Computed values

Y2WO6 [P2/c], (100) surface, ending in half a plane of YO2 over O, from the bulk band edges
functional: r²SCAN
ionization potential (IP): 6.76 eV

L12 Fe₃Ga, dilute Sn dopant
functional: r²SCAN
remark: it replaces Ga
solution energy at the solubility limit: 0.63 eV
ΔV: 6.9 Å³ per solute atom
magnetic moment of the solute atom: -0.1 Bohr magnetons

GaVO₄ [Cmcm], H interstitial defect (Hᵢ)
functional: r2SCAN with HSE06 band edges
zero-phonon line (ZPL) for hole capture at q = 0: 3.30 eV
d_FC (hole capture, initial charge state 0): 0.91 eV
average vibrational quantum for hole capture by a center of charge 0: 87 meV
lower limit of the Huang-Rhys parameter for hole capture at q = 0: 10.4
classical activation barrier to radiationless hole capture at a centre of charge 0: 1.59 eV
vertical emission energy for radiative hole capture by the 0 state: 2.40 eV

CaGa₂S₄ [Fddd], Ca antisite on the Ga site (Ca_Ga), Wyckoff position 32h (0.09, 0.3, 0.25), at the chemical potential limit most favourable to the defect
functional: r2SCAN with HSE06 band edges
remark: further charges may be stable
ΔE_f(q = 0) with the Fermi energy at the VBM: 2.31 eV
ΔE_f(q = -1) with the Fermi energy at the VBM: 3.31 eV

skippenite (Bi2TeSe2) [R-3m], neutral Bi vacancy, Bi-rich
functional: r2SCAN+rVV10
unrelaxed defect formation energy: 3.45 eV

Mg₅(BO₃)₃F [Pnma], S replacing F (S_F)
functional: r2SCAN with HSE06 band edges
remark: further charges may be stable
(3+/2+) level relative to the valence band maximum: 1.15 eV
(3+/2+) level's depth below the conduction band minimum: 6.11 eV
(2+/1+) level relative to the valence band maximum: 1.65 eV
(2+/1+) level's depth below the conduction band minimum: 5.62 eV
(1+/0) level relative to the valence band maximum: 2.29 eV
donor ionization energy (1+/0): 4.98 eV

SrGe₀.₂₅Nb₀.₇₅O₃ [Pm3̄m], chemically disordered alloy
functional: r²SCAN
average magnitude of the local Nb spin moment (atomic spheres): 0.17 Bohr magnetons

La4V5Si4O22 [C2/m], (010) surface, ending in half a plane of V2O12 over La4V3Si4O10
functional: r²SCAN
local magnetic moment of the topmost V atoms: 1.59 Bohr magnetons